DFT results

We ran r2SCAN on AgCu in Cmmm and found that its mean density of states in a window of roughly ±0.4 eV centred on EF is 0.271 states/eV per atom. When LiLuPdGe in F-43m is calculated with PBEsol, the CBM effective mass is 0.33 m_e. When ordered In0.75Ga0.25Te0.25Se0.25S0.5 in Pm (superlattice with a 3 + 3 repeat) is calculated with MN12-SX, the computed bandgap is 1.3 eV. We ran BEEF-vdW on Sc4Os3Ru3Co2 in R-3m (superlattice with a 2 + 2 repeat) (remark: doubtful: it includes the strain energy of another functional's geometry) and found that its formation energy per atom is -0.3 eV atom⁻¹. When ordered Ba0.5Sr0.5MgCoGa2 in P4/mmm (superlattice with a 1 + 1 repeat) is calculated with MACE-MPA-0 (machine-learned potential), the bulk modulus B is 56 GPa. When inverse Heusler Fe2NiAl is calculated with PET-OMat-S (machine-learned potential), the bulk modulus B is 167 GPa. When Fe3Co2Ir2Cu in P4mm (superlattice with a 1 + 1 repeat) is calculated with r2SCAN, the mean density of states in a window of roughly ±0.4 eV centred on EF is 0.546 states/eV per atom, the spin polarization P close to the Fermi level is -16.06 % and the largest single-site spin moment (m_max) is 3.125 μB. When HfLi2AgAuHg in Pm (1 + 1 superlattice) is calculated with PET-MAD-S 1.6 (machine-learned potential), the bulk modulus B is 58 GPa. We ran PET-OMat-S (machine-learned potential) on PtAuAl in Cmme (superlattice with a 2 + 2 repeat) and found that its modulus of rigidity (Hill average) is 27.99 GPa, its VRH Young's modulus is 79.06 GPa, its νH is 0.412, its isotropic aggregate VP is 3.583 km/s, its transverse sound velocity vt of the polycrystalline aggregate is 1.384 km/s and its θD^el is 185.9 K. When Nb2SiC in P63/mmc is calculated with LDA, the mean density of states in a window of roughly ±0.4 eV centred on EF is 0.383 states/eV per atom. We ran PBEsol on HfZrFeNi in Amm2 and found that its mean density of states in a window of roughly ±0.4 eV centred on EF is 0.931 states/eV per atom. When a free-standing 2D crystal of GaTeSiAs (2L, θ = 180°, Te atop Si) is calculated with SevenNet-0+D3(BJ) (machine-learned potential), the interlayer binding energy Eb of the two sheets is 0.321 J m⁻². We ran r2SCAN on AlSiP in P3m1 and found that its formation energy per atom is -0.4 eV atom⁻¹. We ran PBEsol on Fe2CuCo2NiCdGa in Pmm2 (3 + 3 superlattice) and found that its atomic volume is 12 Å^3/atom. When SrAlBi2 in P4/mmm is calculated with HSE06, the formation energy per atom is -0.3 eV atom⁻¹. When Ba2ZrPbO6 in C2/m is calculated with HSE06, the computed bandgap is 3.9 eV.